Computed values

Calculations on PoBiBr [P3m1] (+2% uniaxial strain along [11-20]) with r2SCAN+D3(BJ) yield a mean electron mass of 0.14 electron masses. Calculations on RbLi₂BrCl₂ [No. 71] (+0.8% uniaxial deformation along [010]) with r2SCAN+rVV10 yield a mean electron mass of 0.41 electron masses. With DFT (PBEsol), we obtain for K₂CaBr₄ [No. 139] (same cell size and shape as Rb₂CaBr₄) a mean electron mass of 0.39 electron masses. Calculations on C₆H₂₈N₆S₆Pb₂ [No. 2] with DFT-LDA yield a mean electron mass of 2.63 electron masses. Calculations on Cs₂Ag₂ZrSe₄ [No. 21] with r2SCAN meta-GGA (remark: doubtful) yield a mean electron mass of 0.62 electron masses. Calculations on Mg2CdHgTe4 [I-4] with TASK yield a mean electron mass of 0.25 electron masses. Calculations on C₆H₁₂Cl₂HgN₄Se₃ [No. 2] with rVV10 (remark: doubtful: it relaxed to a cell whose proportions differ from the given one's by over 8%) yield a mean electron mass of 1.13 electron masses. With rev-vdW-DF2, we obtain for ordered Hf₀.₈Zr₀.₂S₁.₈Se₀.₂ [No. 156] a mean electron mass of 0.67 electron masses.